| Crystal | Space group | Case | Functional | Result |
|---|---|---|---|---|
| BaMgAu2 | - | (11-20) film, about 14 Å thick (on the ordered crystal's own axes), with Ag for the outermost Au | DFT (PBEsol) | mean distance to the nearest neighbour 2.892 Å; height between the outermost atoms 11.64 Å; distance from a replaced site to the nearest atom of the rest of the film 2.764 Å |
| Co2NiAl3 | P4/mmm | (110) face, d_slab = 8.0 Å | r2SCAN meta-GGA | mean distance to the nearest neighbour 2.409 Å; distance between the film's outermost nuclei 6.220 Å; shortest distance between two atoms 2.357 Å |
| Pb4SnSSe4 | C2/m | (010) face, d_slab = 8.5 Å | r2SCAN meta-GGA | mean distance to the nearest neighbour 2.792 Å; distance between the film's outermost nuclei 6.601 Å; shortest distance between two atoms 2.739 Å |
| MnFe2Co3 | P4/mmm | (101) face, d_slab = 10.7 Å | r2SCAN meta-GGA | mean distance to the nearest neighbour 2.415 Å; distance between the film's outermost nuclei 9.792 Å; shortest distance between two atoms 2.344 Å |
| ordered CaAuP0.5Sb0.5 | P3m1 | (11-20) face, d_slab = 6.7 Å | DFT (PBEsol) | mean distance to the nearest neighbour 2.655 Å; distance between the film's outermost nuclei 5.534 Å; shortest distance between two atoms 2.362 Å |
| InAl4Sb5 | I-4 | (100) surface, 19.7 Å film | DFT (PBEsol) | mean distance to the nearest neighbour 2.692 Å; distance between the film's outermost nuclei 18.67 Å; shortest distance between two atoms 2.636 Å |
| CaAu2Zn5 | Immm | (100) face, d_slab = 9.5 Å | r2SCAN meta-GGA | mean distance to the nearest neighbour 2.626 Å; distance between the film's outermost nuclei 7.607 Å; shortest distance between two atoms 2.545 Å |
| Ru3CuAl2 | P-3m1 | (10-10) face, d_slab = 14.5 Å | r2SCAN meta-GGA | mean distance to the nearest neighbour 2.499 Å; distance between the film's outermost nuclei 13.10 Å; shortest distance between two atoms 2.430 Å |
| Ga6P5As | P31m | (10-10) surface, 17.4 Å film | HSE06 hybrid DFT | mean distance to the nearest neighbour 2.352 Å; distance between the film's outermost nuclei 15.88 Å; shortest distance between two atoms 2.294 Å |
| Ba2CaIn2Sb4 | C2/m | (010) surface, 5.1 Å film | r2SCAN meta-GGA | mean distance to the nearest neighbour 3.043 Å; distance between the film's outermost nuclei 2.871 Å; shortest distance between two atoms 2.801 Å |
| Sr2HfTe4 | Pbam | (010) face, d_slab = 13.1 Å | HSE06 hybrid DFT | mean distance to the nearest neighbour 2.980 Å; distance between the film's outermost nuclei 12.13 Å; shortest distance between two atoms 2.810 Å |
| TiAuAl | I4mm | (110) face, d_slab = 4.1 Å | r2SCAN meta-GGA | mean distance to the nearest neighbour 2.670 Å; distance between the film's outermost nuclei 2.188 Å; shortest distance between two atoms 2.641 Å |
| MgAg2GeS4 | I-4 | (100) surface, 5.6 Å film | HSE06 hybrid DFT | mean distance to the nearest neighbour 2.311 Å; distance between the film's outermost nuclei 4.654 Å; shortest distance between two atoms 2.181 Å |
| Ca2La3Ir2 | C2/m | (110) face, d_slab = 3.7 Å | r2SCAN meta-GGA | mean distance to the nearest neighbour 2.734 Å; distance between the film's outermost nuclei 3.247 Å; shortest distance between two atoms 2.692 Å |
| La2PtAl6Si4 | R-3m | (10-11) face, d_slab = 3.6 Å | r2SCAN meta-GGA | mean distance to the nearest neighbour 2.523 Å; distance between the film's outermost nuclei 4.637 Å; shortest distance between two atoms 2.420 Å |
| NiCu | C2/m | (001) face, d_slab = 15.4 Å | DFT (PBEsol) | mean distance to the nearest neighbour 2.418 Å; distance between the film's outermost nuclei 14.69 Å; shortest distance between two atoms 2.374 Å |